Calculated properties

Compound & Symmetry & Functional & Result \\
\hline
BaZn2B2O6 & No. 2 & DFT (r2SCAN) & elastic stiffness constant C45 2.8 GPa; elastic stiffness constant C46 2.2 GPa; elastic stiffness constant C56 3.1 GPa \\
TiRuAl intermetallic & No. 63 & DFT (r2SCAN) & elastic stiffness constant C11 324 GPa; elastic stiffness constant C12 141 GPa; elastic stiffness constant C13 104 GPa; elastic stiffness constant C22 225 GPa; elastic stiffness constant C23 117 GPa; elastic stiffness constant C33 333 GPa \\